Computed values

Q: What does DFT-r2SCAN give for defect chalcopyrite HgGa2Se4?
A: The lowest optical phonon at the zone centre (negative if imaginary) is 47.45 cm⁻¹.

Task: estimate the DFT-PBE result for a sheet of GeSc2SeTe3 (+0.5% biaxial strain in its plane) (remark: doubtful).
Answer: work function 4.61 eV

Q: What does DFT-PBE give for hexagonal Ho2Co12P7 [No. 174]?
A: The energy of formation is -0.82 eV per atom.

Q: What does BLYP give for monoclinic GaAlN2 [No. 8] (+2.4% equibiaxial strain in (001), other strain components zero)?
A: The calculated band gap is 2.55 eV.

Task: estimate the DFT-PBEsol result for monoclinic PdNiSn2 [No. 11].
Answer: density 9.432 g/cm³, mean distance to the nearest neighbour 2.569 Å, lattice constant a 5.927 Å, lattice constant b 3.860 Å, lattice constant c 6.195 Å and β of the conventional cell 90.17 °

Q: What does PET-OMat-S+D3(BJ) (machine-learned potential) give for SbSeS [C2/m] (remark: without LO-TO splitting)?
A: The top optical phonon is 455 cm⁻¹.

Task: estimate the B3LYP result for trigonal CdZn2SeTe2 [No. 156].
Answer: calculated band gap 1.42 eV

Q: What does MACE-MPA-0 (machine-learned potential) give for tetragonal CdZnS2 [No. 115] (-3% [100] uniaxial strain) (remark: without LO-TO splitting)?
A: The top optical phonon is 297 cm⁻¹.

Q: What does DFT (LDA) give for Pb9TiO11 [P4]?
A: The mean electron mass is 0.45 electron masses.

Q: What does DFT-PBE give for orthorhombic Ta2O5 [No. 59] (remark: doubtful)?
A: The shortest distance from Ta to its first shell of neighbours is 1.884 Å.

Task: estimate the DFT-PBE result for an atomically thin sheet of TiTe2 (in-plane εxx = εyy = +2.4%).
Answer: density of states within about 0.2 eV of the Fermi level 0.437 states/eV per atom, energy relative to the unstrained cell 7.284 meV/atom and mean in-plane stress, positive in tension 1.243 N/m

Q: What does HSE06@PBE give for orthorhombic CdMg3S2Te2 [No. 35]?
A: The calculated smallest direct gap is 2.161 eV.